Calculated properties

Within PBE+D3(BJ), the (11-20) surface of trigonal InGaNAs (No. 156) (7.5 Å film) (remark: doubtful: it includes the strain energy of another functional's geometry) is found to have a surface formation energy of 0.77 J/m².